r2SCAN-D4//ωB97X-D3(BJ) run on gas-phase dissociation GaMe(iPr) → Ga(iPr) + CH3 (remark: not checked against measurements) finished: BDE at 0 K = 1.49 eV